First-principles data

Y3Ag3Al7Ge [P1], far pair by PET-MAD-S 1.6 (machine-learned potential) => pair association energy (negative favors association) 0.223 eV
Al3As5Ga6Sb3Te [P31m], middle impurity pair by SCAN+rVV10 (remark: doubtful: it includes the strain energy of another functional's geometry) => pair association energy (negative favors association) -0.013 eV